Simulation summary

orthorhombic CuIrSiS4 in Imma, orthorhombic, electrons | HSE06+SOC | highest power factor over relaxation time (300 K): 8.1 ×10¹⁰ W/(m K² s) | highest power factor over relaxation time (600 K): 28 ×10¹⁰ W/(m K² s) | highest power factor over relaxation time (900 K): 50 ×10¹⁰ W/(m K² s)
tetragonal Ga2GeSe in I-42d, tetragonal, holes | HSE06+SOC | highest power factor over relaxation time (with a coefficient of at least 100 microvolt per K, 300 K): 15 ×10¹⁰ W/(m K² s)